| Compound | System | Theory | (-1/0) acceptor level above the valence band [eV] | (-1/0) acceptor level below the conduction band [eV] |
|---|---|---|---|---|
| quartz-type GeO2 | nitrogen on the oxygen site (N(O)), N↑ − N↓ equivalent to 1 μB at q = 0 and 0 μB at q = -1 | HSE06 | 3.53 | 2.05 |